r²SCAN+U predicts that the (101) face of NaCrF<sub>6</sub> (space group #62) (top layer 2 F (out of 3 F), then F, F (out of 3 F) and Cr) has a filled surface states above valence top of 0.40 eV and a tensile surface stress averaged over directions of 0.2 N/m.
DFT (r2SCAN) predicts that the (110) face of Ca<sub>2</sub>Ta<sub>2</sub>O<sub>7</sub> (calcium pyrotantalate) (space group #12) (top layer O, then O and Ca) has a filled surface states above valence top of 0.57 eV and a tensile surface stress averaged over directions of 1.1 N/m.
r²SCAN+U gives the (10-11) face of La<sub>3</sub>MnGa<sub>5</sub>O<sub>14</sub> (space group #150) (top layer a half layer of Ga, then 2 O) a filled surface states above valence top of 1.07 eV, an empty surface states below conduction bottom of 0.62 eV and a tensile surface stress averaged over directions of 0.9 N/m.
r²SCAN+U predicts that the (010) surface of LuMoO4 (space group C2/c) (ending in 2 O over Lu) has a filled surface states above valence top of 0.50 eV and a tensile surface stress averaged over directions of 0.7 N/m.